alpha-Si$_{3}$N$_{4}$, point defect $\mathrm{Ga_{Si}}$ (site 2 of 2), 1 in every 12 substituted
functional: SCAN
remark: doubtful: the moment doesn't fit the electron count, so bands are partly filled on this k-mesh
total spin moment per cell: 0.771 Bohr magnetons
largest local spin magnetic moment μ$_{spin}$: 0.125 Bohr magnetons

Al$_{3}$ScN$_{4}$ [Pm-3m, cubic], neutral point defect $\mathrm{v_{N}}$ (next to 4 Al and 2 Sc), 32-atom simulation cell
functional: r²SCAN+D3(BJ)-ATM
total spin moment per cell: 1 Bohr magnetons
largest local spin magnetic moment μ$_{spin}$: 0.079 Bohr magnetons

MoSi2-type Al$_{2}$Os, point defect $\mathrm{Cd_{Al}}$, (001)-oriented, in-plane biaxial strain of -1.6%, 1 of 32 sites doped
functional: PBEsol
remark: doubtful
total spin moment per cell: 0.406 Bohr magnetons
largest local spin magnetic moment μ$_{spin}$: 0.010 Bohr magnetons

Mg$_{6}$O$_{5}$S [P2/m, monoclinic], neutral point defect $\mathrm{v_{Mg}}$ (site 2 of 4), 24-atom simulation cell
functional: rVV10
remark: doubtful: the moment doesn't fit the electron count, so bands are partly filled on this k-mesh
total spin moment per cell: 0.985 Bohr magnetons
largest local spin magnetic moment μ$_{spin}$: 0.296 Bohr magnetons